First-principles data

r2SCAN run on Mg2IrGa (space group P63/mmc) finished: magnetic moment = 0.0 μB/atom
r2SCAN run on Zr16O (space group P-3m1), spin-unpolarized finished: volume = 22 Å³/atom
r2SCAN run on Zr3Tc (space group Immm) finished: formation energy = -0.2 eV/atom
r2SCAN run on ErCu3Se3 (space group R-3), spin-unpolarized finished: volume = 19 Å³/atom
r2SCAN run on Y2Te5 (space group P4/nmm) finished: magnetic moment = 0.0 μB/atom
r2SCAN run on Fe3Al2Ge (space group P63/mmc) finished: elongation of the equilibrium shape = 1, flatness of the equilibrium shape = 1, share of the equilibrium shape on its main form of face = 34 %, mean surface energy of the equilibrium shape = 1.63 J/m², formation energy of a 5 nm particle = 0.022 eV per atom, sphericity of the equilibrium shape = 0.97
r2SCAN run on CaIn2 (space group P63/mmc), (10-12) surface finished: adsorption energy of whole N2 in r2SCAN = -0.30 eV
r2SCAN run on Ta13W3 (space group Pm-3m) finished: formation energy = 0.0 eV/atom
r2SCAN run on Sc4As3S (space group Cmmm), face: (2 0 1) finished: surface energy of the lowest termination of (201) = 0.68 J/m², work function of the lowest termination of (201) = 3.67 eV
r2SCAN run on YAg3Cl6 (space group C2/m) finished: bulk modulus = 23 GPa
r2SCAN run on cubic pyrochlore cadmium pyroniobate, neutral Cd vacancy (V(Cd)), μ_Cd at the Cd-rich limit finished: formation energy = 5.2 eV
RPBE run on InHf4N3 (space group P63/mmc), (0001) surface finished: adsorption energy of H by RPBE = -1.16 eV
r2SCAN run on Ti2CSb (space group P63/mmc) finished: magnetic moment = 0.0 μB/atom
r2SCAN run on LiNbO3-type lithium tantalate finished: density = 7.45 g/cm³, energy above competing phases = -38 meV/atom, cohesive energy = 6.56 eV/atom [observed: density 7450 kg/m³ (single crystal, trigonal 3m)]
HSE06 run on Ag7AuTa4Nb4O24 (space group I4mm) finished: formation energy = -2.0 eV/atom
r2SCAN+rVV10 run on LiSc2O3 (space group Immm), (010) facet finished: work function = 2.9 eV
HSE06 run on Pr3Si2S8Br (space group C2/c) (remark: 4f levels left out) finished: calculated band gap = 3.6 eV
r2SCAN+rVV10 run on CoNbTe2 (space group P2_1/c) finished: formation energy = -0.4 eV/atom
PBEsol run on orthorhombic lanthanum indate finished: bulk modulus = 154 GPa
r2SCAN run on InGaO2 (space group R-3m), interstitial B finished: volume that one added B atom takes up = 28.9 Å³, change of the cell's net moment with one B atom added = 0.00 μB
r2SCAN+rVV10 run on InSi6Te8 (space group R-3) finished: volume = 30 Å³/atom
the study of doping limits (r2SCAN, against HSE06's band edges) run on ScIn3S6 (space group R3) finished: n-type doping limit below the conduction-band bottom = -0.168 eV, p-type doping limit above the valence-band top = 0.79 eV
r2SCAN run on RhCu7 (space group Fm-3m) finished: formation energy = 0.0 eV/atom
r2SCAN run on La4Si3 (space group I-43d), (321) facet finished: surface energy = 1.0 J/m2